crystal & system & functional & remark & result \\
\hline
amorphous Al$_{2}$O$_{3}$ film surface with an areal OH density of 7.2/nm² & reaction O-H* + MoO2Cl2 → O-MoO2Cl* + HCl at a full inhibitor layer of pinacolborane (bound by HBpin + H* → BC6H12O2* + H2; 2.7 per nm²), A = 1.11 nm² per cell & rev-vdW-DF2//r2SCAN+rVV10 & not checked against measurements; from a constrained structure, not a true saddle; one patch of a glass that a learned potential made; the slab has a lower form & transition-state energy relative to the separated reactants 0.61 eV; ΔE‡ (from the adsorbed state) 1.11 eV \\
bare Ru(0001) & reaction CCTBA → Co2(CO)5(C6H10)* + CO* (CCTBA = dicobalt hexacarbonyl tert-butylacetylene) at a full inhibitor layer of aniline (bound by aniline → C6H6N* + ½ H2; 1.9 per nm²), 1.57 nm² cell & optB88-vdW//r2SCAN+rVV10 & not checked against measurements; from a constrained structure, not a true saddle; the top may be a constrained point on the way into the layer & transition-state energy relative to the separated reactants -1.01 eV; E$_{TS}$(inhibited) − E$_{TS}$(uninhibited), each at its best site 4.47 eV \\
amorphous Si$_{3}$N$_{4}$, surface groups: 4.3 NH$_{2}$/nm² + 4.3 NH/nm² & reaction N-H* + HfCl4 → N-HfCl3* + HCl at a full inhibitor layer of phenol (bound by phenol → C6H5O* + H*; 1.7 per nm²), less one molecule per cell,, A = 1.16 nm² per cell & HSE06-D3(BJ)//r2SCAN+rVV10 & not checked against measurements; its edge-sharing tetrahedra may be unusually reactive; one patch of a glass that a learned potential made; the slab has a lower form & transition-state energy relative to the separated reactants -1.92 eV; ΔE‡ (from the adsorbed state) 0.32 eV; E$_{TS}$(inhibited) − E$_{TS}$(uninhibited), each at its best site -0.42 eV; net reaction energy with reactants and products at infinite separation -1.04 eV \\
TiN(100) (clean surface) & reaction [C6H6N]* + Si2Cl6 → Cl* + [C6H6N]Si(SiCl3)Cl2 at a full inhibitor layer of aniline (bound by aniline → C6H6N* + ½ H2; 4.5 per nm²), A = 1.78 nm² per cell & r2SCAN+rVV10 & not checked against measurements; a higher saddle may lie on the way & transition-state energy relative to the separated reactants 2.14 eV \\